First-principles data

[DFT-PBEsol] magnesium titanate (#167), under 6 GPa pressure: change in volume = -2.818 %
[SevenNet-l3i5 (machine-learned potential)] Sr2PNbO6 (#123) (remark: without LO-TO splitting): highest zone-center phonon frequency = 607 cm-1